Calculated properties

MACE-MPA-0 (machine-learned potential) gives MgCd6Se5Te2 (space group R3m) a softest optical mode frequency at q = 0 (negative if unstable) of 17.06 1/cm.

HSE06 hybrid DFT gives tetragonal SrPtGe3 (space group #107) (+1.2% uniaxial strain along [001]) a softest optical mode frequency at q = 0 (negative if unstable) of 93.18 1/cm.

r2SCAN meta-GGA predicts that tetragonal BaMg4Ga2Al (space group #123) has a softest optical mode frequency at q = 0 (negative if unstable) of 86.28 1/cm.

GGA-PBEsol predicts that cubic IrCo7 (space group #225) has a softest optical mode frequency at q = 0 (negative if unstable) of 100.7 1/cm.